DFT results

Within r²SCAN, Ca3SeS2 (10-10) (P-3m1, #164) (terminated by half a layer of CaSe, with CaS beneath) is found to have a filled surface states above valence top of 0.16 eV and a tensile surface stress averaged over directions of -0.5 N/m. Interstitial bismuth in Al2BiSb (I-42d, #122) (at the allowed chemical potentials that minimize its formation energy) was studied in r2SCAN+rVV10 with HSE06 band edges (remark: further charges may be stable), where its formation energy with Fermi level in mid gap equals 3.24 eV. A titanium-for-niobium substitution in Sc11Nb3O24 (P1, #1) (1a position with (x, y, z) = (0.1, 0.58, 0.29)) was studied in r2SCAN with HSE06 band edges (remark: further charges may be stable), where its zero phonon line (electron capture at charge 0) equals 3.92 eV, its relaxation energy (electron capture at charge 0) equals 1.08 eV, its mean phonon energy (electron capture at charge 0) equals 59 meV, its lower bound on the Huang Rhys factor (electron capture at charge 0) equals 18.4, its classical barrier to nonradiative capture (electron capture at charge 0) equals 1.86 eV and its emission peak if radiative (electron capture at charge 0) equals 2.84 eV. Within r²SCAN, a random mixed crystal of Mg0.875Zn0.125GeAs2 (I-42d, #122) is found to have an energy of formation of -0.34 eV/atom. Cu2ZnSiTeS3 (1 1 0) (Cm, #8) (terminated by half a layer of Zn, with S beneath, from the bulk band edges) was studied in r²SCAN, where its ionization energy equals 5.43 eV. A neutral lanthanum vacancy defect in La2Sb (I4/mmm, #139) (Wyckoff 4c, x = 0, y = 0.5, z = 0, lanthanum-rich) was studied in r2SCAN+rVV10, where its unrelaxed formation energy equals 1.05 eV and its change of net moment equals -3.8 μB. Within r2SCAN+rVV10 with HSE06 band edges, an aluminum-on-selenium antisite in AuAlSe2 (Ibam, #72) is found to have a unpaired electrons (charge +1) of 0.00, a unpaired electrons (charge 0) of 1, a unpaired electrons (charge -2) of 1 and a unpaired electrons (charge -3) of 0.00. Within HSE, a tellurium-on-zinc antisite in zincospiroffite (Zn2Te3O8) is found to have a transition level above valence band (+2/0) of 2.69 eV, a transition level below conduction band (+2/0) of 2.07 eV, a transition level above valence band (0/-2) of 2.93 eV and a transition level below conduction band (0/-2) of 1.82 eV. Within r²SCAN, Ti5AlSb2 (1 0 0) (I4/mcm, #140) (Ti-terminated, with Sb beneath) is found to have an outer atoms move out from slab middle (Ti) of -0.36 Å. Within r2SCAN with HSE06 band edges, Ga vacancy in SrGa12O19 (P63/mmc) (site 2a at 0 0 0, in the growth that favours it most) (remark: further charges may be stable; By its imaginary polar vibration the perfect crystal would distort at 0 K, and these numbers are for the undistorted form) is found to have a formation energy with Fermi level at valence band top (charge +1) of 6.03 eV, a formation energy with Fermi level at valence band top (charge -1) of 6.84 eV, a formation energy with Fermi level at valence band top (charge -2) of 7.45 eV and a formation energy with Fermi level at valence band top (charge -3) of 8.99 eV. Within r²SCAN, the (001) surface of GaV2O5 (P-1) (ending in half a plane of O over 2 O and GaVO2) is found to have a moment within spheres of topmost atoms (V) of 0.99 μB. Within PBE0, a defect pair of a calcium-for-aluminum substitution and a zinc-for-aluminum substitution in alpha-Al2O3 (R-3c, #167) (remark: the host may rearrange around Ca_Al–Zn_Al(+2); the host may rearrange around Ca_Al–Zn_Al(+1)) is found to have a transition level above valence band (+2/+1) of 0.64 eV.